Calculated properties

[HISS] interstitial H near the interface of amorphous Al2O3 on amorphous In3GaZn2O8, 0.5 Å into the amorphous Al2O3 from interface 2, bonded to 1 O at charge +1, bonded to 1 In + 1 Zn at charge -1 (remark: one site in one model; one charge is only metastable; its depth differs with its charge; the same calculation in HSE06 missed its lab check): +1/0 trap level above the valence band edge of amorphous In3GaZn2O8 = 6.55 eV, +1/-1 trap level above the valence band edge of amorphous In3GaZn2O8 = 4.07 eV